Calculated properties

Calculations on a gain peak (mostly the symmetric C-H stretch of CH3 bonded to Si) in the infrared difference spectrum (after less before, reacting groups only, field normal to the surface, 20 cm-1 line width) of the step O-H* + SiMe3(NMe2) → O-SiMe3* + HNMe2 on hydroxylated MgO(111), with 13.1 bridging OH per nm² (cell area 0.9 nm²) with r2SCAN+rVV10 (remark: not checked against measurements; the product may have lower forms) yield an infrared intensity gained (per cell, as that of one line of the same height) of 3.2 km/mol.

With rev-vdW-DF2, we obtain for a 4-layer stack of H-MoTe2 in AbA BcB CaC AcA stacking (anion positions in capital letters, lowest atomic plane first) (remark: not checked against measurements) a calculated band gap of 0.81 eV.

With r2SCAN+rVV10, we obtain for CH3F adsorbed on amorphous SiO2 with 4.1 OH per nm² (coverage 0.69 per nm², intact) (remark: one small patch, and a learned potential made the glass; the surface is metastable, as it has a lower form) a shortest hydrogen bond (O-H···F, from the surface's H to the acceptor) of 1.86 Å, a largest change in C-F bond length on adsorption of 0.037 Å and a largest change in C-H bond length on adsorption of -0.004 Å.

Calculations on a hydrogen interstitial (H_i) in α-Al2O3 (charge 0, spin 1/2, about S6 symmetry, nucleus: Al with 6 O at 1.85 to 1.98 Å, 2.77 Å from the atom with the most spin, mean of 6 alike) with DD-PBE0 on HSE06 geometries (remark: this charge is never the stable one) yield a quadrupole coupling eQVzz/h of ²⁷Al of 1.78 MHz and a net spin on the atom (in its Voronoi cell) of -0.001 electrons.

With LDA, we obtain for wurtzite AlN with Hf on 6.25% of the cation sites and compensating vacancies on 2.08% of the cation sites ((0001) film at +2% biaxial strain, one quasi-random Al44Hf3N48 cell) (remark: not checked against measurements) a longitudinal sound speed along c at open circuit of 8.91 km/s.

With r2SCAN+rVV10, we obtain for a stack of α-In2Se3-type Ga2Se3 (fourfold side down), α-In2Se3-type Ga2Se3 (fourfold side down) and α-In2Se3-type Ga2Se3 (fourfold side up) (bottom to top) in AbBcA BcCaB CbAaC stacking (sites lettered from the bottom, anions in capitals) (remark: not checked against measurements) a share of the conduction band minimum on layer 2 from the bottom of 3 % and a share of the conduction band minimum on layer 3 from the bottom of 0.00 %.

Calculations on zinc blende Al0.83Sc0.17N doped with 16.7% Ga on the cation sites (fully relaxed Al32Sc8Ga8N48 supercell, one special quasi-random structure) with r2SCAN+rVV10 yield a mean Bader charge of Al of 2.49 e, a mean Bader charge of Sc of 1.87 e, a mean Bader charge of Ga of 1.62 e and a mean Bader charge of N of -2.24 e.

With ωB97M-V//ωB97X-D3(BJ), we obtain for the gas-phase dissociative ionization e⁻ + SnHCl → SnH⁺ + Cl + 2 e⁻ (remark: not checked against measurements) a thermochemical threshold energy at 0 K of 11.11 eV.